First-principles data

r²SCAN run on Ta₃Mo₃Si₈ (space group Amm2) finished: density of states within about 0.4 eV of the Fermi energy = 0.299 states/eV per atom, E_mix (ref. Mo₃Si₄ and Ta₃Si₄, both I4/mmm) = 4.982 meV atom⁻¹
PBEsol run on Ba₃Ta₂TiO₉ (space group P3̄m1), neutral titanium-on-tantalum antisite defect (Ti_{Ta}), simulation box of 45 atoms finished: density of states within about 0.4 eV of the Fermi energy = 0.231 states/eV per atom
r²SCAN run on Nb2AlC MAX phase (space group P63/mmc), Pt substituting for Nb, 1 in 16 finished: lattice parameter a = 3.106 Å, cell length c = 13.90 Å, average bond length at the dopant site (3 nearest neighbors) = 2.468 Å, volumetric strain based on volume per atom = -0.308 %
MS-PBEl run on LiScSi₂O₆ (space group C2/c) (remark: doubtful: it includes the strain energy of another functional's geometry) finished: formation energy per atom = -2.91 eV/atom
r²SCAN run on Cs₂LiFeCl₆(110) surface (space group Fm3̄m), film thickness 10.6 Å (remark: not the ground state) finished: surface energy γ = 0.21 J m⁻²
r²SCAN run on Ti4SiBi2, (101) film, about 9 Å thick (on the ordered crystal's own axes), with Hf for the outermost Ti finished: density of states within about 0.2 eV of the Fermi energy = 1.030 states/eV per atom
SCAN run on Pd₃TlH (space group Pm3̄m), neutral hydrogen vacancy (V_{H}), pure-element reservoirs, 40-atom supercell (remark: doubtful: it includes the strain energy of another functional's geometry) finished: formation enthalpy = 0.53 eV
HSE06 run on BeH2 (space group I-42d), neutral H vacancy, 48-atom cell finished: theoretical width of the largest electronic gap close to E_F = 2.175 eV, theoretical E_gap (HOMO-LUMO) = 2.175 eV, total magnetic moment per cell = 1 μB, largest single-site spin moment (m_max) = 0.057 μB